Simulation summary

compound, symmetry, method, remark, excess enthalpy over a mechanical mixture of P4/nmm KSrBi and P4/nmm KCdBi [meV/atom]
K4Sr3CdBi4, I-42m, HSE06, doubtful: it includes the strain energy of another functional's geometry, -7.289